Computed values

crystal  case  functional  remark  electric quadrupole coupling constant C_Q of the O-17 nucleus [MHz]
amorphous InGaZnO4 cooled from the melt at 3 K/ps  O atom (bonded to 1 In and 2 Ga at 1.83 to 2.23 Å), sample 2, generated by quenching, no defect introduced  LAK on r2SCAN geometries  such values missed their lab check; a learned potential made the glass  3.94